Relaxed structures from a DFT study of an adlayer of CH3CH(CH2)CH3 on Al/Ru-terminated RuAl(110)

They can include metastable forms and reference structures, such as a clean host or a free molecule. Learned potentials proposed many of the starting structures, and made any amorphous part.

A slab (Al32C4H9Ru32), relaxed in rev-vdW-DF2 with the first 32 atoms held:
77
Lattice="10.3674 0 0 -3.4558 9.7744 0 0 0 25" pbc="T T F"
Ru 0.864 1.222 6
Al 3.456 1.222 6
Ru 6.048 1.222 6
Al 8.639 1.222 6
Al 0 3.665 6
Ru 2.592 3.665 6
Al 5.184 3.665 6
Ru 7.776 3.665 6
Ru -0.864 6.109 6
Al 1.728 6.109 6
Ru 4.32 6.109 6
Al 6.912 6.109 6
Al -1.728 8.553 6
Ru 0.864 8.553 6
Al 3.456 8.553 6
Ru 6.048 8.553 6
Al 0 0 8.116
Ru 2.592 0 8.116
Al 5.184 0 8.116
Ru 7.776 0 8.116
Ru -0.864 2.444 8.116
Al 1.728 2.444 8.116
Ru 4.32 2.444 8.116
Al 6.912 2.444 8.116
Al -1.728 4.887 8.116
Ru 0.864 4.887 8.116
Al 3.456 4.887 8.116
Ru 6.048 4.887 8.116
Ru -2.592 7.331 8.116
Al 0 7.331 8.116
Ru 2.592 7.331 8.116
Al 5.184 7.331 8.116
Ru 0.86 1.22 10.212
Al 3.449 1.219 10.223
Ru 6.033 1.229 10.199
Al 8.633 1.214 10.207
Al 0.008 3.67 10.208
Ru 2.602 3.663 10.208
Al 5.193 3.694 10.242
Ru 7.773 3.66 10.205
Ru -0.873 6.118 10.203
Al 1.721 6.103 10.209
Ru 4.32 6.11 10.215
Al -1.729 8.548 10.228
Ru 0.866 8.553 10.21
Al 3.454 8.565 10.209
Ru 6.056 8.551 10.203
Al 6.907 6.097 10.25
Al 5.178 0.015 12.341
Ru 7.763 0.025 12.304
Ru -0.839 2.409 12.285
Al 1.75 2.434 12.346
Ru 4.335 2.45 12.296
Al 6.926 2.461 12.305
Al -1.69 4.842 12.271
Ru 0.878 4.88 12.304
Al 3.457 4.896 12.326
Al -0.025 7.316 12.349
Ru 2.557 7.342 12.291
Al 5.124 7.375 12.265
Al 6.915 9.733 12.337
Ru -0.861 9.764 12.305
Ru 7.785 7.278 12.382
Ru 6.042 4.939 12.526
C 6.376 6.486 14.091
H 6.218 4.22 14.18
H 7.366 7.066 14.269
H 5.577 7.159 14.461
C 6.356 5.201 14.89
H 8.539 5.009 14.975
H 4.217 5.382 15.307
C 7.659 4.883 15.624
C 5.145 5.102 15.825
H 7.661 3.848 15.998
H 5.029 4.077 16.206
H 7.767 5.564 16.484
H 5.287 5.776 16.684

A slab (Al32C4H9Ru32), relaxed in rev-vdW-DF2 with the first 32 atoms held:
77
Lattice="10.3674 0 0 -3.4558 9.7744 0 0 0 25" pbc="T T F"
Ru 0.864 1.222 6
Al 3.456 1.222 6
Ru 6.048 1.222 6
Al 8.639 1.222 6
Al 0 3.665 6
Ru 2.592 3.665 6
Al 5.184 3.665 6
Ru 7.776 3.665 6
Ru -0.864 6.109 6
Al 1.728 6.109 6
Ru 4.32 6.109 6
Al 6.912 6.109 6
Al -1.728 8.553 6
Ru 0.864 8.553 6
Al 3.456 8.553 6
Ru 6.048 8.553 6
Al 0 0 8.116
Ru 2.592 0 8.116
Al 5.184 0 8.116
Ru 7.776 0 8.116
Ru -0.864 2.444 8.116
Al 1.728 2.444 8.116
Ru 4.32 2.444 8.116
Al 6.912 2.444 8.116
Al -1.728 4.887 8.116
Ru 0.864 4.887 8.116
Al 3.456 4.887 8.116
Ru 6.048 4.887 8.116
Ru -2.592 7.331 8.116
Al 0 7.331 8.116
Ru 2.592 7.331 8.116
Al 5.184 7.331 8.116
Ru 0.858 1.221 10.202
Al 3.455 1.222 10.227
Ru 6.04 1.227 10.215
Al 8.637 1.23 10.222
Al -0.004 3.669 10.246
Ru 2.591 3.671 10.202
Al 5.186 3.67 10.219
Ru 7.78 3.661 10.207
Ru -0.858 6.107 10.207
Al 1.72 6.108 10.222
Ru 4.319 6.117 10.199
Al 6.911 6.11 10.211
Al -1.731 8.549 10.218
Ru 0.857 8.558 10.215
Al 3.448 8.559 10.218
Ru 6.04 8.551 10.199
Ru 7.771 0.013 12.303
Al 1.77 2.413 12.251
Ru 4.357 2.438 12.325
Al 6.952 2.467 12.341
Al 3.461 4.902 12.294
Ru 6.043 4.903 12.3
Al 8.625 4.898 12.296
Al -0.009 7.285 12.341
Ru 2.578 7.33 12.303
Al 5.162 7.346 12.337
Ru 7.759 7.331 12.3
Ru -0.847 9.74 12.325
Al 1.739 9.767 12.34
Al 6.899 9.765 12.295
Ru -0.831 2.445 12.389
Ru 0.875 4.858 12.388
C 0.721 3.162 14.046
H -0.346 2.823 14.294
H 0.684 4.281 14.293
H 2.138 0.569 14.382
H 3.633 2.653 14.369
H 0.538 0.62 15.195
C 1.563 1.017 15.241
C 1.599 2.54 15.183
C 3.031 3.061 15.231
H 3.08 4.158 15.181
H 3.545 2.72 16.143
H 1.115 2.892 16.118
H 2.05 0.646 16.155

A slab (Al32C4H9Ru32), relaxed in rev-vdW-DF2 with the first 32 atoms held:
77
Lattice="10.3674 0 0 -3.4558 9.7744 0 0 0 25" pbc="T T F"
Ru 0.864 1.222 6
Al 3.456 1.222 6
Ru 6.048 1.222 6
Al 8.639 1.222 6
Al 0 3.665 6
Ru 2.592 3.665 6
Al 5.184 3.665 6
Ru 7.776 3.665 6
Ru -0.864 6.109 6
Al 1.728 6.109 6
Ru 4.32 6.109 6
Al 6.912 6.109 6
Al -1.728 8.553 6
Ru 0.864 8.553 6
Al 3.456 8.553 6
Ru 6.048 8.553 6
Al 0 0 8.116
Ru 2.592 0 8.116
Al 5.184 0 8.116
Ru 7.776 0 8.116
Ru -0.864 2.444 8.116
Al 1.728 2.444 8.116
Ru 4.32 2.444 8.116
Al 6.912 2.444 8.116
Al -1.728 4.887 8.116
Ru 0.864 4.887 8.116
Al 3.456 4.887 8.116
Ru 6.048 4.887 8.116
Ru -2.592 7.331 8.116
Al 0 7.331 8.116
Ru 2.592 7.331 8.116
Al 5.184 7.331 8.116
Ru 0.847 1.234 10.222
Ru 6.028 1.246 10.199
Al 8.622 1.198 10.213
Al 0.016 3.69 10.215
Ru 2.62 3.655 10.197
Al 5.201 3.693 10.212
Ru 7.794 3.652 10.207
Ru -0.895 6.12 10.203
Al 1.705 6.084 10.207
Ru 4.297 6.124 10.208
Al 6.889 6.082 10.208
Ru 0.876 8.542 10.24
Ru 6.068 8.531 10.198
Al -1.702 8.592 10.25
Al 3.472 8.582 10.208
Al 3.429 1.184 10.251
Al 5.202 0.021 12.293
Ru 7.777 0 12.328
Al 6.92 2.442 12.341
Ru 9.5 2.44 12.284
Al 1.745 2.464 12.28
Ru 4.35 2.474 12.285
Al -1.718 4.873 12.342
Ru 0.867 4.893 12.328
Al 3.455 4.88 12.338
Ru 6.049 4.888 12.329
Al -0.013 7.315 12.303
Ru 2.62 7.309 12.268
Al 5.185 7.335 12.337
Ru 7.751 7.285 12.277
Al 6.908 9.745 12.284
Ru -0.837 9.751 12.544
H 1.826 0.665 13.968
C 0.052 8.979 14.413
H -0.104 7.926 14.692
H 1.079 9.273 14.672
C 2.458 0.123 14.906
H 3.814 1.825 15.068
H -2.471 8.304 15.12
C 2.984 1.365 15.63
C -2.147 9.213 15.65
H 0.439 0.106 15.748
H 2.195 2.122 15.754
H 3.349 1.077 16.629
H -1.809 8.933 16.66

A slab (Al32C4H9Ru32), relaxed in rev-vdW-DF2 with the first 32 atoms held:
77
Lattice="10.3674 0 0 -3.4558 9.7744 0 0 0 25" pbc="T T F"
Ru 0.864 1.222 6
Al 3.456 1.222 6
Ru 6.048 1.222 6
Al 8.639 1.222 6
Al 0 3.665 6
Ru 2.592 3.665 6
Al 5.184 3.665 6
Ru 7.776 3.665 6
Ru -0.864 6.109 6
Al 1.728 6.109 6
Ru 4.32 6.109 6
Al 6.912 6.109 6
Al -1.728 8.553 6
Ru 0.864 8.553 6
Al 3.456 8.553 6
Ru 6.048 8.553 6
Al 0 0 8.116
Ru 2.592 0 8.116
Al 5.184 0 8.116
Ru 7.776 0 8.116
Ru -0.864 2.444 8.116
Al 1.728 2.444 8.116
Ru 4.32 2.444 8.116
Al 6.912 2.444 8.116
Al -1.728 4.887 8.116
Ru 0.864 4.887 8.116
Al 3.456 4.887 8.116
Ru 6.048 4.887 8.116
Ru -2.592 7.331 8.116
Al 0 7.331 8.116
Ru 2.592 7.331 8.116
Al 5.184 7.331 8.116
Ru 0.865 1.22 10.205
Al 3.452 1.226 10.248
Ru 6.045 1.225 10.207
Al 8.639 1.222 10.22
Al 0.001 3.672 10.21
Ru 2.6 3.664 10.204
Al 5.181 3.659 10.22
Ru 7.778 3.67 10.202
Ru -0.871 6.115 10.21
Al 1.721 6.103 10.208
Ru 4.317 6.11 10.208
Al 6.906 6.111 10.218
Al -1.728 8.563 10.218
Ru 0.859 8.55 10.206
Al 3.458 8.554 10.217
Ru 6.042 8.554 10.215
Al 0.022 0.03 12.344
Ru -0.865 2.466 12.296
Al 1.712 2.467 12.288
Al 6.926 2.453 12.307
Al 3.453 4.835 12.336
Ru 0.855 4.9 12.304
Ru 6.032 4.879 12.302
Al 8.618 4.91 12.344
Al -0.007 7.338 12.332
Ru 2.602 7.289 12.29
Al 5.19 7.316 12.341
Ru -2.599 7.355 12.298
Al 1.759 9.731 12.273
Ru 4.343 9.762 12.325
Ru 2.602 0.016 12.389
Ru 4.346 2.394 12.402
C 4.068 0.796 14.047
H 2.989 0.432 14.248
H 6.969 0.427 14.407
H 4.005 1.877 14.392
H 1.564 8.76 14.796
C 4.922 0.044 15.116
C 6.326 0.608 15.307
H 6.314 1.697 15.478
H 6.831 0.118 16.153
H -0.295 9.376 16.333
C 4.157 0.054 16.448
H 4.026 1.085 16.814
H 1.249 9.26 17.215

A slab (Al32C4H9Ru32), relaxed in rev-vdW-DF2 with the first 32 atoms held:
77
Lattice="10.3674 0 0 -3.4558 9.7744 0 0 0 25" pbc="T T F"
Ru 0.864 1.222 6
Al 3.456 1.222 6
Ru 6.048 1.222 6
Al 8.639 1.222 6
Al 0 3.665 6
Ru 2.592 3.665 6
Al 5.184 3.665 6
Ru 7.776 3.665 6
Ru -0.864 6.109 6
Al 1.728 6.109 6
Ru 4.32 6.109 6
Al 6.912 6.109 6
Al -1.728 8.553 6
Ru 0.864 8.553 6
Al 3.456 8.553 6
Ru 6.048 8.553 6
Al 0 0 8.116
Ru 2.592 0 8.116
Al 5.184 0 8.116
Ru 7.776 0 8.116
Ru -0.864 2.444 8.116
Al 1.728 2.444 8.116
Ru 4.32 2.444 8.116
Al 6.912 2.444 8.116
Al -1.728 4.887 8.116
Ru 0.864 4.887 8.116
Al 3.456 4.887 8.116
Ru 6.048 4.887 8.116
Ru -2.592 7.331 8.116
Al 0 7.331 8.116
Ru 2.592 7.331 8.116
Al 5.184 7.331 8.116
Ru 0.87 1.215 10.199
Ru 6.047 1.23 10.209
Al 8.643 1.22 10.208
Al -0.005 3.668 10.209
Ru 2.598 3.67 10.205
Al 5.185 3.666 10.202
Ru 7.775 3.663 10.209
Ru -0.871 6.112 10.216
Al 1.722 6.114 10.21
Ru 4.316 6.108 10.208
Al 6.906 6.104 10.222
Al 3.457 8.55 10.208
Ru 6.051 8.549 10.214
Al -1.725 8.557 10.227
Ru 0.854 8.557 10.205
Al 3.461 1.233 10.264
Al 0.037 0.008 12.345
Al 6.911 2.423 12.327
Ru 9.49 2.445 12.296
Al 1.679 2.479 12.262
Ru 6.009 4.834 12.307
Ru 0.848 4.905 12.297
Al 3.439 4.87 12.333
Al 8.611 4.892 12.348
Ru 2.597 7.315 12.298
Al 5.193 7.301 12.343
Ru 7.771 7.33 12.305
Al -0.008 7.361 12.348
Al 1.782 9.742 12.274
Ru 4.352 9.76 12.294
Ru 2.628 0.043 12.399
Ru 4.305 2.393 12.471
H 2.751 0.429 14.208
C 3.618 1.236 14.19
H 5.408 0.079 14.68
H 3.076 2.072 14.679
H 5.887 2.512 15.138
C 4.654 0.706 15.209
H 0.05 8.709 15.779
C 5.397 1.862 15.879
C 0.525 9.582 16.253
H 4.694 2.487 16.455
H 6.164 1.485 16.571
H 3.204 0.365 16.801
H 1.261 9.218 16.985

A slab (Al32C8H18Ru32), relaxed in rev-vdW-DF2 with the first 32 atoms held:
90
Lattice="10.3674 0 0 -3.4558 9.7744 0 0 0 25" pbc="T T F"
Ru 0.864 1.222 6
Al 3.456 1.222 6
Ru 6.048 1.222 6
Al 8.639 1.222 6
Al 0 3.665 6
Ru 2.592 3.665 6
Al 5.184 3.665 6
Ru 7.776 3.665 6
Ru -0.864 6.109 6
Al 1.728 6.109 6
Ru 4.32 6.109 6
Al 6.912 6.109 6
Al -1.728 8.553 6
Ru 0.864 8.553 6
Al 3.456 8.553 6
Ru 6.048 8.553 6
Al 0 0 8.116
Ru 2.592 0 8.116
Al 5.184 0 8.116
Ru 7.776 0 8.116
Ru -0.864 2.444 8.116
Al 1.728 2.444 8.116
Ru 4.32 2.444 8.116
Al 6.912 2.444 8.116
Al -1.728 4.887 8.116
Ru 0.864 4.887 8.116
Al 3.456 4.887 8.116
Ru 6.048 4.887 8.116
Ru -2.592 7.331 8.116
Al 0 7.331 8.116
Ru 2.592 7.331 8.116
Al 5.184 7.331 8.116
Ru 0.858 1.222 10.206
Al 3.451 1.208 10.249
Ru 6.038 1.228 10.201
Al 8.631 1.211 10.222
Al 0.006 3.696 10.233
Ru 2.595 3.662 10.2
Al 5.191 3.663 10.225
Ru 7.787 3.661 10.203
Ru -0.87 6.109 10.206
Al 1.723 6.095 10.249
Ru 4.31 6.115 10.201
Al 6.903 6.098 10.222
Ru 0.868 8.549 10.2
Ru 6.059 8.549 10.203
Al -1.722 8.584 10.233
Al 3.464 8.55 10.225
Al 1.676 2.493 12.222
Al -0.052 7.381 12.222
Al -0.007 0.02 12.322
Al 6.901 2.422 12.341
Ru 9.478 2.462 12.288
Al 3.498 4.827 12.266
Al -1.735 4.907 12.322
Ru 6.065 4.874 12.308
Al 5.173 7.309 12.341
Ru 7.75 7.349 12.288
Al 1.77 9.714 12.266
Ru 4.337 9.762 12.308
Ru 4.34 2.382 12.379
Ru 2.612 7.269 12.379
Ru 2.581 0.059 12.528
Ru 0.853 4.946 12.528
C 2.92 1.651 14.053
C 1.192 6.537 14.053
H 3.906 2.254 14.238
H 1.065 4.273 14.201
H 2.178 7.14 14.238
H -0.662 9.161 14.201
H 2.111 2.313 14.421
H 0.383 7.2 14.421
C 2.909 0.385 14.887
C 1.18 5.272 14.887
H 5.092 0.19 14.987
H 3.363 5.074 14.988
H 0.769 0.566 15.291
H -0.96 5.454 15.29
C 4.212 0.126 15.646
C 2.483 5.012 15.646
C 1.696 0.302 15.82
C -0.033 5.189 15.819
H 2.475 4.019 16.122
H 0.751 8.907 16.12
H -0.152 4.172 16.223
H -1.877 9.059 16.224
H 4.325 0.883 16.44
H 2.596 5.769 16.439
H 1.833 0.994 16.668
H 0.104 5.881 16.667

A slab (Al32C8H18Ru32), relaxed in rev-vdW-DF2 with the first 32 atoms held:
90
Lattice="10.3674 0 0 -3.4558 9.7744 0 0 0 25" pbc="T T F"
Ru 0.864 1.222 6
Al 3.456 1.222 6
Ru 6.048 1.222 6
Al 8.639 1.222 6
Al 0 3.665 6
Ru 2.592 3.665 6
Al 5.184 3.665 6
Ru 7.776 3.665 6
Ru -0.864 6.109 6
Al 1.728 6.109 6
Ru 4.32 6.109 6
Al 6.912 6.109 6
Al -1.728 8.553 6
Ru 0.864 8.553 6
Al 3.456 8.553 6
Ru 6.048 8.553 6
Al 0 0 8.116
Ru 2.592 0 8.116
Al 5.184 0 8.116
Ru 7.776 0 8.116
Ru -0.864 2.444 8.116
Al 1.728 2.444 8.116
Ru 4.32 2.444 8.116
Al 6.912 2.444 8.116
Al -1.728 4.887 8.116
Ru 0.864 4.887 8.116
Al 3.456 4.887 8.116
Ru 6.048 4.887 8.116
Ru -2.592 7.331 8.116
Al 0 7.331 8.116
Ru 2.592 7.331 8.116
Al 5.184 7.331 8.116
Ru 0.858 1.214 10.208
Ru 6.029 1.238 10.191
Al 8.63 1.206 10.197
Al 0.01 3.678 10.211
Ru 2.616 3.657 10.204
Ru 7.772 3.656 10.208
Ru -0.879 6.128 10.203
Al 1.72 6.096 10.201
Ru 4.321 6.111 10.214
Ru 6.07 8.539 10.191
Ru 0.866 8.554 10.214
Al 3.466 8.566 10.207
Al 3.439 1.208 10.254
Al 5.191 3.692 10.265
Al 6.905 6.088 10.254
Al -1.704 8.568 10.265
Ru 7.802 0.035 12.303
Ru 9.476 2.403 12.276
Al 1.676 2.467 12.278
Al 6.872 2.455 12.305
Al -1.686 4.845 12.277
Ru 0.879 4.905 12.305
Al 3.467 4.868 12.337
Al -0.019 7.333 12.336
Ru 2.576 7.306 12.281
Al 5.132 7.383 12.265
Al -3.43 9.74 12.305
Al 1.797 9.741 12.265
Ru 4.27 2.432 12.369
Ru 7.783 7.279 12.369
Ru 2.66 0.023 12.537
Ru 6.05 4.958 12.537
C 3.984 0.847 14.107
C 6.388 6.48 14.108
H 6.259 4.228 14.197
H -1.549 9.744 14.197
H 4.204 1.977 14.264
H 7.379 7.066 14.263
H 4.886 0.32 14.476
H 5.589 7.152 14.479
C 2.779 0.412 14.911
C 6.385 5.198 14.912
H 1.894 2.416 14.994
H 8.57 5.036 14.989
H 4.245 5.347 15.332
H 0.184 8.22 15.326
C 2.059 1.544 15.646
C 7.695 4.9 15.643
C -0.375 9.01 15.846
C 5.179 5.086 15.85
H 1.078 1.213 16.02
H 7.713 3.865 16.018
H 5.08 4.061 16.239
H -1.307 8.572 16.235
H 2.669 1.866 16.506
H 7.797 5.584 16.501
H 5.31 5.766 16.707
H 0.222 9.361 16.704

A slab (Al32C8H18Ru32), relaxed in rev-vdW-DF2 with the first 32 atoms held:
90
Lattice="10.3674 0 0 -3.4558 9.7744 0 0 0 25" pbc="T T F"
Ru 0.864 1.222 6
Al 3.456 1.222 6
Ru 6.048 1.222 6
Al 8.639 1.222 6
Al 0 3.665 6
Ru 2.592 3.665 6
Al 5.184 3.665 6
Ru 7.776 3.665 6
Ru -0.864 6.109 6
Al 1.728 6.109 6
Ru 4.32 6.109 6
Al 6.912 6.109 6
Al -1.728 8.553 6
Ru 0.864 8.553 6
Al 3.456 8.553 6
Ru 6.048 8.553 6
Al 0 0 8.116
Ru 2.592 0 8.116
Al 5.184 0 8.116
Ru 7.776 0 8.116
Ru -0.864 2.444 8.116
Al 1.728 2.444 8.116
Ru 4.32 2.444 8.116
Al 6.912 2.444 8.116
Al -1.728 4.887 8.116
Ru 0.864 4.887 8.116
Al 3.456 4.887 8.116
Ru 6.048 4.887 8.116
Ru -2.592 7.331 8.116
Al 0 7.331 8.116
Ru 2.592 7.331 8.116
Al 5.184 7.331 8.116
Ru 0.864 1.218 10.215
Ru 6.025 1.239 10.194
Al 8.63 1.207 10.199
Al 0.008 3.68 10.208
Ru 2.614 3.659 10.203
Ru 7.776 3.659 10.206
Ru -0.886 6.126 10.194
Al 1.719 6.094 10.199
Ru 4.32 6.106 10.215
Ru 0.865 8.546 10.206
Ru 6.07 8.546 10.203
Al 3.464 8.567 10.208
Al 3.447 1.203 10.254
Al 5.196 3.689 10.262
Al 6.902 6.09 10.254
Al -1.716 8.576 10.262
Ru 7.786 0.031 12.305
Ru 9.488 2.409 12.279
Al 1.675 2.492 12.27
Al 6.896 2.455 12.31
Al -1.685 4.845 12.271
Ru 0.875 4.918 12.305
Al 3.47 4.851 12.328
Al -0.016 7.343 12.311
Ru 2.576 7.296 12.279
Al 5.131 7.379 12.27
Al -3.441 9.738 12.329
Al 1.771 9.732 12.271
Ru 4.341 2.392 12.367
Ru -2.571 7.279 12.367
Ru 2.595 0.068 12.541
Ru 6.05 4.954 12.54
C 2.938 1.591 14.105
C 6.393 6.474 14.107
H 6.262 4.223 14.199
H -0.646 9.116 14.203
H 3.928 2.178 14.26
H 7.384 7.058 14.263
H 2.141 2.266 14.476
H 5.596 7.148 14.478
C 2.936 0.312 14.914
C 6.387 5.192 14.913
H 5.12 0.148 14.99
H 8.571 5.025 14.993
H 0.796 0.465 15.333
H 4.246 5.345 15.326
C 4.246 0.016 15.646
C 7.695 4.892 15.646
C 5.178 5.082 15.847
C 1.729 0.205 15.853
H 7.71 3.857 16.022
H 0.807 8.758 16.026
H 5.078 4.057 16.237
H -1.825 8.956 16.247
H 4.349 0.705 16.501
H 7.796 5.576 16.505
H 1.86 0.889 16.707
H 5.307 5.763 16.705

A slab (Al32C8H18Ru32), relaxed in rev-vdW-DF2 with the first 32 atoms held:
90
Lattice="10.3674 0 0 -3.4558 9.7744 0 0 0 25" pbc="T T F"
Ru 0.864 1.222 6
Al 3.456 1.222 6
Ru 6.048 1.222 6
Al 8.639 1.222 6
Al 0 3.665 6
Ru 2.592 3.665 6
Al 5.184 3.665 6
Ru 7.776 3.665 6
Ru -0.864 6.109 6
Al 1.728 6.109 6
Ru 4.32 6.109 6
Al 6.912 6.109 6
Al -1.728 8.553 6
Ru 0.864 8.553 6
Al 3.456 8.553 6
Ru 6.048 8.553 6
Al 0 0 8.116
Ru 2.592 0 8.116
Al 5.184 0 8.116
Ru 7.776 0 8.116
Ru -0.864 2.444 8.116
Al 1.728 2.444 8.116
Ru 4.32 2.444 8.116
Al 6.912 2.444 8.116
Al -1.728 4.887 8.116
Ru 0.864 4.887 8.116
Al 3.456 4.887 8.116
Ru 6.048 4.887 8.116
Ru -2.592 7.331 8.116
Al 0 7.331 8.116
Ru 2.592 7.331 8.116
Al 5.184 7.331 8.116
Ru 0.863 1.22 10.215
Ru 6.024 1.24 10.194
Al 8.629 1.208 10.199
Al 0.007 3.682 10.208
Ru 2.613 3.66 10.203
Ru 7.775 3.66 10.207
Ru -0.888 6.127 10.194
Al 1.717 6.095 10.199
Ru 4.319 6.107 10.215
Ru 0.864 8.547 10.207
Ru 6.069 8.547 10.203
Al 3.463 8.569 10.208
Al 3.445 1.204 10.254
Al 5.195 3.69 10.263
Al 6.901 6.091 10.254
Al -1.717 8.578 10.263
Ru 7.784 0.034 12.305
Ru 9.485 2.41 12.279
Al 1.672 2.495 12.269
Al 6.893 2.458 12.312
Al -1.688 4.846 12.273
Ru 0.872 4.921 12.305
Al 3.468 4.852 12.329
Al -0.018 7.345 12.312
Ru 2.574 7.297 12.279
Al 5.128 7.382 12.269
Al -3.444 9.74 12.328
Al 1.768 9.733 12.273
Ru 4.339 2.393 12.368
Ru -2.572 7.28 12.368
Ru 2.592 0.07 12.541
Ru 6.048 4.958 12.543
C 2.932 1.596 14.105
C 6.388 6.485 14.106
H 6.249 4.236 14.21
H -0.664 9.121 14.208
H 3.925 2.177 14.262
H 7.381 7.067 14.261
H 2.138 2.276 14.472
H 5.594 7.165 14.473
C 2.917 0.318 14.917
C 6.375 5.208 14.918
H 5.1 0.134 15.007
H 8.557 5.027 15.008
H 0.776 0.491 15.322
H 4.234 5.381 15.325
C 4.22 0.016 15.659
C 7.678 4.907 15.659
C 1.703 0.22 15.847
C 5.162 5.11 15.85
H 7.685 3.877 16.047
H 0.769 8.761 16.048
H 5.051 4.086 16.24
H -1.864 8.97 16.237
H 4.324 0.71 16.51
H 7.782 5.6 16.511
H 1.836 0.899 16.705
H 5.295 5.79 16.706

A slab (Al32C12H27Ru32), relaxed in rev-vdW-DF2 with the first 32 atoms held:
103
Lattice="10.3674 0 0 -3.4558 9.7744 0 0 0 25" pbc="T T F"
Ru 0.864 1.222 6
Al 3.456 1.222 6
Ru 6.048 1.222 6
Al 8.639 1.222 6
Al 0 3.665 6
Ru 2.592 3.665 6
Al 5.184 3.665 6
Ru 7.776 3.665 6
Ru -0.864 6.109 6
Al 1.728 6.109 6
Ru 4.32 6.109 6
Al 6.912 6.109 6
Al -1.728 8.553 6
Ru 0.864 8.553 6
Al 3.456 8.553 6
Ru 6.048 8.553 6
Al 0 0 8.116
Ru 2.592 0 8.116
Al 5.184 0 8.116
Ru 7.776 0 8.116
Ru -0.864 2.444 8.116
Al 1.728 2.444 8.116
Ru 4.32 2.444 8.116
Al 6.912 2.444 8.116
Al -1.728 4.887 8.116
Ru 0.864 4.887 8.116
Al 3.456 4.887 8.116
Ru 6.048 4.887 8.116
Ru -2.592 7.331 8.116
Al 0 7.331 8.116
Ru 2.592 7.331 8.116
Al 5.184 7.331 8.116
Ru 0.849 1.224 10.202
Ru 6.043 1.226 10.201
Al 0.007 3.674 10.225
Ru 2.616 3.657 10.201
Ru 7.775 3.659 10.202
Ru -0.877 6.125 10.2
Al 1.718 6.093 10.215
Ru 4.317 6.109 10.203
Ru 6.06 8.543 10.19
Ru 0.871 8.552 10.205
Al 3.471 8.577 10.226
Al 3.437 1.208 10.252
Al 8.631 1.203 10.25
Al 5.185 3.693 10.253
Al 6.907 6.09 10.253
Al -1.701 8.568 10.255
Al 6.828 2.486 12.227
Al 5.147 7.38 12.216
Al -3.41 9.727 12.237
Al 1.793 9.734 12.236
Al 1.662 2.464 12.272
Al -1.688 4.835 12.267
Ru 0.877 4.903 12.312
Al 3.458 4.878 12.322
Al -0.006 7.333 12.323
Ru 2.593 7.311 12.281
Ru 4.255 2.449 12.371
Ru 9.489 2.387 12.379
Ru -2.57 7.279 12.37
Ru 2.652 0.029 12.509
Ru 7.785 0.051 12.549
Ru 6.043 4.963 12.533
C 4.046 0.836 14.008
C 8.118 1.634 14.08
C 6.385 6.53 14.064
H 4.376 1.956 14.188
H 9.093 2.267 14.243
H 6.277 4.285 14.223
H 7.37 7.139 14.234
H 1.967 0.124 14.286
H 4.928 0.247 14.331
H 4.481 9.161 14.251
H 5.574 7.191 14.428
H 7.301 2.28 14.461
H -0.032 0.136 14.831
C 8.165 0.37 14.921
C 2.891 0.485 14.932
C 6.387 5.271 14.91
H -1.796 5.099 14.998
H 2.082 2.519 15.053
H 4.246 5.423 15.317
H 0.215 8.252 15.307
C 9.518 0.082 15.564
H 6.12 0.713 15.639
C 2.375 1.692 15.719
C 7.697 5.029 15.664
C 5.179 5.185 15.848
C -0.253 9.08 15.859
C 7.077 0.323 16.001
H 6.082 8.858 16.028
H 7.705 4.036 16.141
H 1.512 1.425 16.343
H 5.081 4.173 16.272
H -1.175 8.699 16.327
H 9.708 0.83 16.351
H 3.178 2.055 16.383
H 3.462 9.069 16.362
H 7.807 5.79 16.455
H 5.306 5.893 16.685
H 0.428 9.401 16.664
H 7.39 0.942 16.858
